{"compound": "α-trisilicon tetranitride", "system": "Ag at an interstitial site (Ag_i), each chemical potential set to the energy per atom of the pure element", "method": "rev-vdW-DF2 with HSE06 band edges", "remark": "a lower state may be missing; not checked against measurements", "formation energy with the Fermi level at midgap [eV]": 2.52, "defect charge state q (E_F at midgap) [e]": 1}
{"compound": "α-quartz SiO2", "space_group": "P3221", "system": "interstitial K, with the pure elements as reservoirs", "method": "rev-vdW-DF2 with HSE06 band edges", "remark": "a lower state may be missing; not checked against measurements", "formation energy with the Fermi level at midgap [eV]": -0.10, "defect charge state q (E_F at midgap) [e]": 1}
{"compound": "InAl7N8", "space_group": "Cm, No. 8", "system": "Al-site B (BAl), at the 4b lattice site of an ordered alloy, with 4 nitrogen neighbours averaging 1.89 Å from the site, atoms exchanged with the pure elemental phases", "method": "rev-vdW-DF2 with HSE06 band edges", "remark": "not checked against measurements", "formation energy with the Fermi level at midgap [eV]": 2.12, "defect charge state q (E_F at midgap) [e]": 0.00}
{"compound": "cubic diindium trioxide", "system": "In-site Pd (PdIn), site 8a, first shell 6 × O at 2.18 Å on average, μ_i = μ_i(elemental)", "method": "rev-vdW-DF2 with HSE06 band edges", "remark": "not checked against measurements", "formation energy with the Fermi level at midgap [eV]": 2.24, "defect charge state q (E_F at midgap) [e]": 1}
{"compound": "As2Se3", "space_group": "C2/m", "system": "Si on As's site, on the 4i site with 6 Se neighbours at a mean 2.68 Å, with the pure elements as reservoirs", "method": "r2SCAN+rVV10 with HSE06 band edges", "remark": "not checked against measurements", "formation energy with the Fermi level at midgap [eV]": -0.43, "defect charge state q (E_F at midgap) [e]": 1}
{"compound": "rutile (titanium(IV) oxide)", "system": "F at an interstitial site (F_i), each chemical potential set to the energy per atom of the pure element", "method": "HSE06", "remark": "a lower state may be missing; the guest may have taken a host atom's site; not checked against measurements", "formation energy with the Fermi level at midgap [eV]": 0.12, "defect charge state q (E_F at midgap) [e]": 1, "energy of formation for net charge +1 with the electron chemical potential at the VBM [eV]": -1.59}
{"compound": "α-aluminum(III) oxide", "space_group": "R-3c, No. 167", "system": "Cr at an interstitial site (Cr_i), each chemical potential set to the energy per atom of the pure element", "method": "HSE06", "remark": "a lower state may be missing; a hybrid suits this metal reservoir poorly; not checked against measurements", "formation energy with the Fermi level at midgap [eV]": 4.77, "defect charge state q (E_F at midgap) [e]": 2, "energy of formation for net charge +2 with the electron chemical potential at the VBM [eV]": -3.34, "energy of formation for net charge +1 with the electron chemical potential at the VBM [eV]": 2.37, "energy of formation for net charge 0 with the electron chemical potential at the VBM [eV]": 9.42}
{"compound": "B4C", "space_group": "Cm", "system": "interstitial W, with the pure elements as reservoirs", "method": "HSE06", "remark": "a lower state may be missing; a hybrid suits this metal reservoir poorly; not checked against measurements", "formation energy with the Fermi level at midgap [eV]": 7.87, "defect charge state q (E_F at midgap) [e]": 0.00, "energy of formation for net charge +2 with the electron chemical potential at the VBM [eV]": 4.77, "energy of formation for net charge +1 with the electron chemical potential at the VBM [eV]": 6.30, "energy of formation for net charge 0 with the electron chemical potential at the VBM [eV]": 7.87, "energy of formation for net charge -1 with the electron chemical potential at the VBM [eV]": 10.51}
{"compound": "B-Nb2O5", "space_group": "C2/c", "system": "interstitial Cu, with the pure elements as reservoirs", "method": "r2SCAN with HSE06 band edges", "remark": "a lower state may be missing; not checked against measurements", "formation energy with the Fermi level at midgap [eV]": -0.50, "defect charge state q (E_F at midgap) [e]": 2}
{"compound": "lead(II) zirconate", "space_group": "Pbam, No. 55", "system": "Zr-site Ca (CaZr), each chemical potential set to the energy per atom of the pure element", "method": "HSE06", "remark": "a hybrid suits this metal reservoir poorly; not checked against measurements", "formation energy with the Fermi level at midgap [eV]": 3.35, "defect charge state q (E_F at midgap) [e]": -2, "energy of formation for net charge 0 with the electron chemical potential at the VBM [eV]": 5.85, "energy of formation for net charge -2 with the electron chemical potential at the VBM [eV]": 7.23}
{"compound": "cubic boron monoarsenide", "space_group": "F-43m, No. 216", "system": "Cu at an interstitial site (Cu_i), each chemical potential set to the energy per atom of the pure element", "method": "r2SCAN with HSE06 band edges", "remark": "a lower state may be missing; not checked against measurements", "formation energy with the Fermi level at midgap [eV]": 3.60, "defect charge state q (E_F at midgap) [e]": 1}
{"compound": "cubic dysprosium sesquioxide", "system": "Si at an interstitial site (Si_i), each chemical potential set to the energy per atom of the pure element", "method": "r2SCAN with HSE06 band edges", "remark": "a lower state may be missing; an unsure finite-size correction; the guest's 4f shell is frozen; not checked against measurements", "formation energy with the Fermi level at midgap [eV]": 0.42, "defect charge state q (E_F at midgap) [e]": 4}
{"compound": "LiNbO3-type lithium metatantalate", "system": "Ta-site La (LaTa), each chemical potential set to the energy per atom of the pure element", "method": "HSE06", "remark": "a hybrid suits this metal reservoir poorly; not checked against measurements", "formation energy with the Fermi level at midgap [eV]": 2.88, "defect charge state q (E_F at midgap) [e]": -2, "energy of formation for net charge +4 with the electron chemical potential at the VBM [eV]": -0.13, "energy of formation for net charge +2 with the electron chemical potential at the VBM [eV]": 2.37, "energy of formation for net charge -2 with the electron chemical potential at the VBM [eV]": 8.37}
{"compound": "tungstia", "space_group": "P21/c, No. 14", "system": "W-site Ge (GeW), each chemical potential set to the energy per atom of the pure element", "method": "HSE06", "remark": "a hybrid suits this metal reservoir poorly; not checked against measurements", "formation energy with the Fermi level at midgap [eV]": 5.74, "defect charge state q (E_F at midgap) [e]": -2, "energy of formation for net charge +3 with the electron chemical potential at the VBM [eV]": 1.96, "energy of formation for net charge +2 with the electron chemical potential at the VBM [eV]": 3.13, "energy of formation for net charge -2 with the electron chemical potential at the VBM [eV]": 8.85}
{"compound": "quartz-type germanium(IV) oxide", "system": "Ge-site In (InGe), each chemical potential set to the energy per atom of the pure element", "method": "r2SCAN with HSE06 band edges", "remark": "not converged with the cell's size; not checked against measurements", "formation energy with the Fermi level at midgap [eV]": 2.55, "defect charge state q (E_F at midgap) [e]": -1}
{"compound": "lead zirconate titanate 50/50", "space_group": "R3m, No. 160", "system": "As at an interstitial site (As_i), each chemical potential set to the energy per atom of the pure element", "method": "HSE06", "remark": "a lower state may be missing; not checked against measurements", "formation energy with the Fermi level at midgap [eV]": 3.27, "defect charge state q (E_F at midgap) [e]": 3, "energy of formation for net charge +3 with the electron chemical potential at the VBM [eV]": -2.62, "energy of formation for net charge +2 with the electron chemical potential at the VBM [eV]": -0.23, "energy of formation for net charge +1 with the electron chemical potential at the VBM [eV]": 2.31}
{"compound": "aluminium antimonide", "space_group": "F-43m, No. 216", "system": "Cr at an interstitial site (Cr_i), each chemical potential set to the energy per atom of the pure element", "method": "r2SCAN+rVV10 with HSE06 band edges", "remark": "a lower state may be missing; not checked against measurements", "formation energy with the Fermi level at midgap [eV]": 1.64, "defect charge state q (E_F at midgap) [e]": 1}
{"compound": "zinc-blende BP", "space_group": "F-43m", "system": "Si on P's site, with the pure elements as reservoirs", "method": "rev-vdW-DF2 with HSE06 band edges", "remark": "not checked against measurements", "formation energy with the Fermi level at midgap [eV]": 1.31, "defect charge state q (E_F at midgap) [e]": -1}
{"compound": "sinoite (disilicon dinitride oxide)", "system": "N-site F (FN), each chemical potential set to the energy per atom of the pure element", "method": "HSE06", "remark": "not checked against measurements", "formation energy with the Fermi level at midgap [eV]": 1.79, "defect charge state q (E_F at midgap) [e]": 0.00, "energy of formation for net charge +2 with the electron chemical potential at the VBM [eV]": -3.50, "energy of formation for net charge 0 with the electron chemical potential at the VBM [eV]": 1.79, "energy of formation for net charge -1 with the electron chemical potential at the VBM [eV]": 6.39, "energy of formation for net charge -2 with the electron chemical potential at the VBM [eV]": 11.00}
{"compound": "cubic strontium titanium trioxide", "space_group": "Pm-3m, No. 221", "system": "Sr-site Zr (ZrSr), each chemical potential set to the energy per atom of the pure element", "method": "rev-vdW-DF2 with HSE06 band edges", "remark": "not checked against measurements", "formation energy with the Fermi level at midgap [eV]": -1.39, "defect charge state q (E_F at midgap) [e]": 2}
{"compound": "cuprite (red copper oxide)", "system": "Cu-site Cr (CrCu), each chemical potential set to the energy per atom of the pure element", "method": "rev-vdW-DF2 with HSE06 band edges", "remark": "not checked against measurements", "formation energy with the Fermi level at midgap [eV]": 0.19, "defect charge state q (E_F at midgap) [e]": 0.00}
{"compound": "zinc blende gallium monoarsenide", "space_group": "F-43m, No. 216", "system": "Ru at an interstitial site (Ru_i), each chemical potential set to the energy per atom of the pure element", "method": "r2SCAN with HSE06 band edges", "remark": "a lower state may be missing; not checked against measurements", "formation energy with the Fermi level at midgap [eV]": 2.91, "defect charge state q (E_F at midgap) [e]": 0.00}
{"compound": "CuAu-ordered GaAlAs2", "space_group": "P-4m2", "system": "Rh on Ga's site, an ordered alloy, with the pure elements as reservoirs", "method": "r2SCAN with HSE06 band edges", "remark": "not checked against measurements", "formation energy with the Fermi level at midgap [eV]": 2.11, "defect charge state q (E_F at midgap) [e]": 0.00}
{"compound": "wurtzite cadmium monosulfide", "space_group": "P63mc, No. 186", "system": "Cd-site Ge (GeCd), each chemical potential set to the energy per atom of the pure element", "method": "HSE06", "remark": "not checked against measurements", "formation energy with the Fermi level at midgap [eV]": 1.24, "defect charge state q (E_F at midgap) [e]": 2, "energy of formation for net charge +2 with the electron chemical potential at the VBM [eV]": -0.99, "energy of formation for net charge 0 with the electron chemical potential at the VBM [eV]": 2.01}